First-principles data

monoclinic HfO₂, In_Hf–F_O center, charge +1, spin 1/2, on the O site with 3 Hf at a mean 2.08 Å, about C1 symmetry, nucleus: Hf with 7 O at 2.04 to 2.20 Å, 2.14 Å from the atom with the most spin; DD-PBE0 on HSE06 geometries (remark: the isotropic part lacks core polarization); ¹⁷⁷Hf Fermi contact hyperfine interaction -18.2 MHz; ¹⁷⁷Hf anisotropic hyperfine parameter b (A∥ = a + 2b) -0.72 MHz